SiHOC(CH3)(CHC(CH3)(O))_ad → acac_ad + SiH_ad on RuSi(110) (CsCl prototype, Ru/Si termination), acac: acetylacetonate / rev-vdW-DF2 (remark: this method missed its lab check; close to its periodic image, so may depend on the cell's size) / forward barrier E_a,fwd, referenced to the adsorbed reactant: 0.87 eV
CCC(C)O* fragmentation step giving CCO* + C2* on an Mo(110) slab / RPBE//rev-vdW-DF2 / forward barrier E_a,fwd, referenced to the adsorbed reactant: 0.15 eV
the reaction AlHF2* → AlF2* + H* on Ru(0001) / RPBE//rev-vdW-DF2 / forward barrier E_a,fwd, referenced to the adsorbed reactant: 0.07 eV / TS energy vs. gas-phase reactant: -1.71 eV
decomposition of SiCl2I* into SiCl2* and I* over the Mo/Si-terminated (110) facet of MoSi2 in its tetragonal phase / rev-vdW-DF2 (remark: this method missed its lab check; the top lies below the separated reactants or products) / forward barrier E_a,fwd, referenced to the adsorbed reactant: 0.08 eV